a-Al2O3/crystalline Pt3Tc interface, interfacial oxygen 2 nm⁻²; r2SCAN (remark: a learned potential made the glass; this method failed its lab check); effective metal work function: 5.698 eV